First-principles data

r2SCAN+U+rVV10 predicts that TiCO3 [P2_1] has a formation energy of -2.37 eV/atom.
r2SCAN+U predicts that Ba3Ni2O5 [P4/nmm] has a formation energy of -2.18 eV/atom.
DFT-r2SCAN predicts that Tl2W2O7 [P-1] has a formation energy of -1.94 eV/atom.
DFT-r2SCAN gives NiGa3O3 [P6_3/m] a formation energy of -1.07 eV/atom.
r2SCAN+rVV10 gives La2FeRhTe6 [P-3m1] a formation energy of -0.82 eV/atom.
DFT-r2SCAN predicts that SrMn2As2 [P-3m1] has a formation energy of -0.93 eV/atom.
r2SCAN+rVV10 gives V2OS3 [P2_1/m] a formation energy of -1.39 eV/atom.
r2SCAN+rVV10 predicts that Hg4SiO4 [Cc] has a formation energy of -1.21 eV/atom.